Computed values

spinel CdAl₂Se₄ by HSE06 with spin-orbit coupling where it matters, at 300 K => density of states effective mass of holes calculated with the HSE06 hybrid functional 2.60 m_0
Ni₂MnGa [I4/mmm], (213) facet by r²SCAN => electron work function 4.38 eV